Simulation summary

With r2SCAN+U, we obtain for rubidium thallium plutonium bromide (RbTl2PuBr6) (P2_1/c, #14) a shortest Pu–Br distance of 2.88 Å, a shortest Tl–Br distance of 3.26 Å and a shortest Rb–Br distance of 3.35 Å.
Calculations on calcium nickel silicide (CaNiSi) (P2_1/c, #14) with DFT (r2SCAN) yield a shortest Ni–Si distance of 2.22 Å and a shortest Ca–Ni distance of 2.79 Å.